Computed values

Formula & System & Functional & Remark & avg. reaction energy, zero to current coverage [eV] & ΔE$_{r}$ averaged over the coverage interval starting at 2.6 nm⁻² and ending at this coverage [eV] \\
\hline
OH-terminated Si(111) face (OH:Si = 1:1 in the top layer) after 5.2 OH per nm² are replaced by Cl & reaction OH(surface) + HCl(g) → Cl(surface) + H2O(g), 1.15 nm² cell & HSE06//r2SCAN+rVV10 & r2SCAN+rVV10 missed its lab check on metals & -0.13 & -0.10 \\